Calculated properties

When TlAgTeF6 (P3) is calculated with DFT (r2SCAN), the number of electrons in occupied 5s states per Te atom is 1.6, the centroid of the occupied Te 5s PDOS (E$_{VBM}$ = 0) is -8.53 eV, the number of electrons in occupied 5p states per Te atom is 1.5, the centroid of the occupied Te 5p PDOS (E$_{VBM}$ = 0) is -5.58 eV, the number of electrons in occupied 2p states per F atom is 5.6 and the centroid of the occupied F 2p PDOS (E$_{VBM}$ = 0) is -3.67 eV.
When Sr$_{2}$PdCu$_{3}$Ge$_{4}$ (No. 115) is calculated with DFT (r2SCAN), the number of electrons in occupied 4d states per Pd atom is 9.3, the DOS-weighted average of E − E$_{F}$ over occupied Pd 4d states is -3.52 eV, the number of electrons in occupied 3d states per Cu atom is 9.7, the DOS-weighted average of E − E$_{F}$ over occupied Cu 3d states is -3.34 eV, the number of electrons in occupied 4s states per Ge atom is 1.6 and the DOS-weighted average of E − E$_{F}$ over occupied Ge 4s states is -8.50 eV.
When TeS$_{2}$ (No. 60) is calculated with r2SCAN+rVV10, the number of electrons in occupied 5s states per Te atom is 1.9, the centroid of the occupied Te 5s PDOS (E$_{VBM}$ = 0) is -11.47 eV, the number of electrons in occupied 5p states per Te atom is 3.1, the number of electrons in occupied 3p states per S atom is 4.5 and the centroid of the occupied S 3p PDOS (E$_{VBM}$ = 0) is -2.21 eV.
When TiGaAl$_{4}$ (No. 36) is calculated with DFT (r2SCAN), the number of electrons in occupied 3d states per Ti atom is 3.1, the DOS-weighted average of E − E$_{F}$ over occupied Ti 3d states is -1.58 eV, the number of electrons in occupied 4s states per Ga atom is 1.1, the DOS-weighted average of E − E$_{F}$ over occupied Ga 4s states is -6.52 eV, the number of electrons in occupied 4p states per Ga atom is 2.3 and the DOS-weighted average of E − E$_{F}$ over occupied Ga 4p states is -3.83 eV.
We ran DFT (r2SCAN) on La2MgGe3 (Pnma) and found that its number of electrons in occupied 5d states per La atom is 2.1, its DOS-weighted average of E − E$_{F}$ over occupied La 5d states is -2.27 eV, its number of electrons in occupied 4f states per La atom is 0.2, its DOS-weighted average of E − E$_{F}$ over occupied La 4f states is -1.46 eV, its number of electrons in occupied 4s states per Ge atom is 1.4 and its DOS-weighted average of E − E$_{F}$ over occupied Ge 4s states is -8.30 eV.
When Cs$_{3}$Eu$_{2}$Cl$_{7}$ (No. 139) is calculated with r2SCAN+rVV10, the number of electrons in occupied 3p states per Cl atom is 5.6 and the centroid of the occupied Cl 3p PDOS (E$_{VBM}$ = 0) is -5.36 eV.
We ran DFT (r2SCAN) on Ac$_{2}$(CN$_{2}$)Se$_{2}$ (No. 12) and found that its number of electrons in occupied 6d states per Ac atom is 1.5, its centroid of the occupied Ac 6d PDOS (E$_{VBM}$ = 0) is -2.68 eV, its number of electrons in occupied 5f states per Ac atom is 0.4, its centroid of the occupied Ac 5f PDOS (E$_{VBM}$ = 0) is -2.21 eV, its number of electrons in occupied 2p states per C atom is 1.9 and its centroid of the occupied C 2p PDOS (E$_{VBM}$ = 0) is -5.27 eV.
We ran DFT (r2SCAN) on U3Au3Sn4 (I-43d) and found that its number of electrons in occupied 6d states per U atom is 2.7, its DOS-weighted average of E − E$_{F}$ over occupied U 6d states is -2.75 eV, its number of electrons in occupied 5f states per U atom is 3.0, its DOS-weighted average of E − E$_{F}$ over occupied U 5f states is -0.65 eV, its number of electrons in occupied 5d states per Au atom is 9.4 and its DOS-weighted average of E − E$_{F}$ over occupied Au 5d states is -5.39 eV.
When Sc3Au2In (P-3m1) is calculated with DFT (r2SCAN), the number of electrons in occupied 3d states per Sc atom is 1.9, the DOS-weighted average of E − E$_{F}$ over occupied Sc 3d states is -2.16 eV, the number of electrons in occupied 5d states per Au atom is 9.5, the DOS-weighted average of E − E$_{F}$ over occupied Au 5d states is -5.30 eV, the number of electrons in occupied 5s states per In atom is 1.3 and the DOS-weighted average of E − E$_{F}$ over occupied In 5s states is -6.14 eV.
When NbPd$_{5}$Zn$_{4}$ (No. 123) is calculated with DFT (r2SCAN), the number of electrons in occupied 4d states per Nb atom is 4.2, the DOS-weighted average of E − E$_{F}$ over occupied Nb 4d states is -2.24 eV, the number of electrons in occupied 4d states per Pd atom is 9.5, the DOS-weighted average of E − E$_{F}$ over occupied Pd 4d states is -3.43 eV, the number of electrons in occupied 3d states per Zn atom is 10 and the DOS-weighted average of E − E$_{F}$ over occupied Zn 3d states is -7.50 eV.
When Ta2Ga5 (P4/mbm) is calculated with DFT (r2SCAN), the number of electrons in occupied 5d states per Ta atom is 4.2, the DOS-weighted average of E − E$_{F}$ over occupied Ta 5d states is -2.81 eV, the number of electrons in occupied 4s states per Ga atom is 1.0, the DOS-weighted average of E − E$_{F}$ over occupied Ga 4s states is -7.06 eV, the number of electrons in occupied 4p states per Ga atom is 2.1 and the DOS-weighted average of E − E$_{F}$ over occupied Ga 4p states is -3.94 eV.
We ran r2SCAN+U+rVV10 on MoSeCl$_{3}$ (No. 15) and found that its number of electrons in occupied 4d states per Mo atom is 4.7, its number of electrons in occupied 4p states per Se atom is 3.9, its centroid of the occupied Se 4p PDOS (E$_{VBM}$ = 0) is -2.97 eV, its number of electrons in occupied 3p states per Cl atom is 5.4 and its centroid of the occupied Cl 3p PDOS (E$_{VBM}$ = 0) is -2.48 eV.
When ordered ZnGa$_{1.5}$Al$_{0.5}$ (No. 11) is calculated with DFT (r2SCAN), the number of electrons in occupied 3d states per Zn atom is 9.9, the DOS-weighted average of E − E$_{F}$ over occupied Zn 3d states is -7.88 eV, the number of electrons in occupied 4s states per Ga atom is 1.2, the DOS-weighted average of E − E$_{F}$ over occupied Ga 4s states is -6.39 eV, the number of electrons in occupied 4p states per Ga atom is 2.4 and the DOS-weighted average of E − E$_{F}$ over occupied Ga 4p states is -3.77 eV.
When Mg$_{4}$Rh$_{2}$Ag$_{3}$ (No. 164) is calculated with DFT (r2SCAN), the number of electrons in occupied 4d states per Rh atom is 9.0, the DOS-weighted average of E − E$_{F}$ over occupied Rh 4d states is -1.87 eV, the number of electrons in occupied 4d states per Ag atom is 9.9 and the DOS-weighted average of E − E$_{F}$ over occupied Ag 4d states is -5.28 eV.
We ran DFT (r2SCAN) on Hf2NbIn (P4/mmm) and found that its number of electrons in occupied 5p states per In atom is 2.4 and its DOS-weighted average of E − E$_{F}$ over occupied In 5p states is -2.48 eV.
When ordered LaIn$_{0.75}$Ga$_{0.25}$ (No. 25) is calculated with DFT (r2SCAN), the number of electrons in occupied 5d states per La atom is 2.0, the DOS-weighted average of E − E$_{F}$ over occupied La 5d states is -1.33 eV, the number of electrons in occupied 4f states per La atom is 0.1, the DOS-weighted average of E − E$_{F}$ over occupied La 4f states is -0.84 eV, the number of electrons in occupied 5s states per In atom is 1.1 and the DOS-weighted average of E − E$_{F}$ over occupied In 5s states is -5.26 eV.